First-principles data

crystal, symmetry, system, theory, result
Mg2Rh5CoB2, "P4/mbm, #127", "neutral missing Mg atom (v_Mg), 40-atom cell", HSE06, density of states within about 0.4 eV of the Fermi energy 0.265 states/eV per atom; maximum spin magnetic moment on a single atom 2.476 μB
Y3RhPd2Ga3, P-62m, -, r2SCAN, density of states within about 0.4 eV of the Fermi energy 0.649 states/eV per atom
BaAu2AlSn, "P4/nmm, #129", "neutral Sn-on-Au antisite (Sn_Au) (4-fold site), 30-atom cell", HSEsol, density of states within about 0.4 eV of the Fermi energy 0.368 states/eV per atom
W7Mo, R-3m, "neutral W vacancy (site 1 of 3), 32-atom cell", PBEsol, density of states within about 0.4 eV of the Fermi energy 0.490 states/eV per atom